Crystal	System	Theory	Remark	¹⁷O quadrupole coupling constant (C_Q) [MHz]
underdense amorphous InGaZnO4 of density 4.75 g/cm³	O atom (bonded to 2 In and 1 Ga; 1.75 Å from the defect) at interstitial H (charge -1; as a hydroxyl; nearest metals Zn at 2.3 Å, Ga at 2.3 Å, In at 2.6 Å, In at 2.8 Å and In at 2.8 Å)	LAK on r2SCAN geometries	such values missed their lab check; a learned potential made the glass; it may ionize in a larger cell; metals trap two of the electrons, and in HSE06 such forms are almost never as stable as charge +1; includes a lasting rearrangement of the glass	3.98